At the r2SCAN+rVV10 level, Li2C6N9H2Cl (P1, #1) shows a formation energy from the elements of -0.3 eV atom⁻¹.
At the r2SCAN+U level, Ni4TiGeO8 (Cm, #8) shows a formation energy from the elements of -1.8 eV atom⁻¹.
At the DFT-r2SCAN level, BaAu5Si2 (Pnma) shows a formation energy from the elements of -0.4 eV atom⁻¹.
According to DFT-HSE06, NaBC (P63/mmc) has a formation energy from the elements of 0.0 eV atom⁻¹.
At the DFT-r2SCAN level, ScIrGe (Pnma, #62) shows a formation energy from the elements of -1.0 eV atom⁻¹.
According to DFT-r2SCAN, TiCuIn (P63/mmc) has a formation energy from the elements of -0.2 eV atom⁻¹.
At the r2SCAN+U level, Ni34Re3O40 (I4/mmm, #139) shows a formation energy from the elements of -1.2 eV atom⁻¹.
At the r2SCAN+U level, T′-phase Pr2CuO4 shows a formation energy from the elements of -2.9 eV atom⁻¹.